Computed values

Within HSE06, the (11-20) hexagonal Mg4IrPtAl2 surface (space group P-6m2) (8.6 Å slab) is found to have a calculated energy gap of 0.00 eV.
the (101) tetragonal ScHf4Zn5 surface (space group P4/mmm) (9.6 Å slab) was studied in HSE06, where its calculated energy gap equals 0.00 eV.
Within LDA, orthorhombic BaCdS2 (space group Pnma) is found to have a calculated energy gap of 1.54 eV.
SrO3 (space group Aea2) was studied in LDA, where its calculated energy gap equals 2.11 eV.
the (110) orthorhombic BaVS3 surface (space group C222_1) (17.2 Å slab) was studied in r²SCAN, where its calculated energy gap equals 0.59 eV.
Within HSE06, the (100) tetragonal LaRuFeP2 surface (space group I-4m2) (9.8 Å slab) is found to have a calculated energy gap of 0.00 eV.
the (100) tetragonal VSnO4 surface (space group I4_1md) (9.8 Å slab) was studied in HSE06, where its calculated energy gap equals 0.00 eV.
A (010) film of Sc2NiAs (about 9 Å thick (on the ordered crystal's own axes), with Au for the outermost Ni) was studied in PBEsol, where its calculated energy gap equals 0.00 eV.